First-principles data

With r2SCAN+rVV10, we obtain for the sodium silver uranium selenide Na₃AgU₂Se₆ (No. 12) a density of states at the Fermi level of 0.17 per eV per atom.
With r2SCAN, we obtain for Zr₂TiNi intermetallic (No. 99) a density of states at the Fermi level of 1.07 per eV per atom.
Calculations on the 119Sn Mössbauer spectrum of Hf3Zr3FeSn2 (P-62m) with r2SCAN yield a Sn isomer shift relative to CaSnO₃ or SnO₂ of 1.69 mm/s, a quadrupole splitting (QS) at the Sn site of -1.41 mm/s, an electric field gradient V_zz at Sn of 17.0 ×10²¹ V/m² and an electric field gradient asymmetry η at the tin nucleus of 0.00.
With r2SCAN+rVV10, we obtain for the lanthanum magnesium antimonide La₂Mg₂Sb₃ (No. 12) a 5p-projected electron count per Sb site in the occupied bands of 4.2 and a DOS-weighted average of E − E_F over occupied Sb 5p states of -2.94 eV.